| crystal | symmetry | case | observed | method | result |
|---|---|---|---|---|---|
| Ba2Mn3Sb2O2 | No. 139 | double counting: following, kelvin: 600 | - | PBEsol+DMFT at 600 K, paramagnetic | gap of the paramagnet by DMFT 1.4 eV; paramagnet's largest lasting local moment along one axis by DMFT 4.8 μB; largest instantaneous local moment along one axis by DMFT 4.83 μB |
| HoAu4 | No. 87 | - | - | DFT-PBE | density 16.34 g/cm³; energy above competing phases -16 meV/atom; states at Fermi level 0.31 per eV per atom |
| Al2CrSe4 | No. 87 | - | - | DFT-HSE06 | calculated band gap 3.10 eV |
| Ba2Pb(OH)6 | R-3 | - | - | r2SCAN+rVV10 | net magnetic moment 0.00 μB per atom |
| Cs2TlCrSe3 | No. 12 | - | - | DFT-PBE | largest atomic moment 2.77 μB; magnetisation 0.00 T; lead of parallel spins over the best other order -46 meV per magnetic atom |
| thallium selenite (Tl2SeO3) | No. 164 | - | - | DFT-HSE06 | calculated band gap 3.23 eV |
| NaNiHF2 | No. 123 | - | - | r2SCAN+rVV10 | density 3.82 g/cm³; cohesive energy 3.76 eV/atom |
| α-silver(II) fluoride | - | - | formation enthalpy -359.6 kJ/mol, or -1.242 eV/atom (298 K) | DFT-r2SCAN | formation energy -1.33 eV per atom |